| Crystal | Symmetry | System | Theory | Remark | Result | measured |
|---|---|---|---|---|---|---|
| rhombohedral ordered Ga<sub>0.25</sub>Al<sub>0.75</sub>P<sub>0.25</sub>Sb<sub>0.75</sub> | R3m, #160 | - | MS2 | doubtful: it includes the strain energy of another functional's geometry | formation energy -0.2 eV per atom | - |
| triclinic AgAu<sub>5</sub>In<sub>4</sub>Sb<sub>4</sub> | P-1, #2 | +1.5% biaxial strain in the (100) plane | MACE-MPA-0 (machine-learned potential) | - | energy relative to the unstrained cell 2.025 meV/atom; mean in-plane stress, positive in tension 0.859 GPa | - |
| tetragonal MoPt<sub>4</sub>Ni<sub>3</sub> | I4/mmm, #139 | at 4.5 GPa | PET-OMat-S (machine-learned potential) | - | volume 14 Å³ per atom | - |
| Re3FePdNi3 | P4mm | - | GGA-PBEsol | - | density of states within about 0.2 eV of the Fermi level 1.015 states/eV per atom; spin polarisation near the Fermi level -7.88 %; largest spin moment on one atom 2.754 μB | - |
| trigonal AuPd<sub>2</sub>CuSn<sub>2</sub> | P3m1, #156 | +1% uniaxial strain along [1-100], other dimensions held | r²SCAN | - | mean distance to the nearest neighbour 2.728 Å; longest distance from Cu to its first shell of neighbours 3.444 Å | - |
| triclinic C<sub>4</sub>H<sub>5</sub>NO<sub>4</sub>S | P-1, #2 | - | HSE06+D3 | - | longest distance from N to its first shell of neighbours 1.047 Å | - |
| monoclinic ScWMo<sub>4</sub> | C2/m, #12 | +1% uniaxial strain along [001] | PET-MAD-S 1.6 (machine-learned potential) | - | volume 16 Å³ per atom | - |
| ScZr2As | Cmcm | - | HSE | without LO-TO splitting | highest zone-center phonon frequency 248 cm⁻¹ | - |
| zinc blende ZnTe | - | +3.38% shear strain between [110] and [001] | SG4 | - | mean electron effective mass 0.09 electron masses | unstrained ZnTe (cubic, F-43m): electron mass = 0.122 m_e |
| cubic MnTaMoIr | F-43m, #216 | - | rVV10 | - | net magnetic moment 0.7 μB per atom | - |
| orthorhombic ordered Hg<sub>0.2</sub>Zn<sub>0.8</sub>S<sub>0.6</sub>Se<sub>0.4</sub> | Imm2, #44 | - | PET-OMat-S (machine-learned potential) | without LO-TO splitting | highest zone-center phonon frequency 297 cm⁻¹ | - |
| Cs6TeSO8F2 | F-43m | +3% biaxial strain in the (111) plane, other dimensions held | SG4 | - | calculated smallest direct gap 2.242 eV | - |
| cubic Y<sub>4</sub>Ir<sub>7</sub>Pb<sub>6</sub> | Im-3m, #229 | on the lattice of Y4Ir7Ge6 | r²SCAN | - | bulk modulus 309 GPa | - |
| gray As | R-3m, #166 | -2.4% biaxial strain in the (0001) plane | PET-OMat-S+D3(BJ) (machine-learned potential) | doubtful: it relaxed to a cell whose proportions differ from the given one's by over 8% | lowest optical phonon at the zone centre (negative if imaginary) 184.1 cm⁻¹ | - |
| monoclinic AlNbO<sub>4</sub> | - | +1.6% uniaxial strain along [010] | GGA-PBEsol | - | energy relative to the unstrained cell 2.412 meV/atom; uniaxial stress, positive in tension 4.328 GPa | - |
| rhombohedral Ge<sub>3</sub>Si<sub>6</sub>C | R3m, #160 | -1% biaxial strain in the (0001) plane | r²SCAN | - | volume 19 Å³ per atom | - |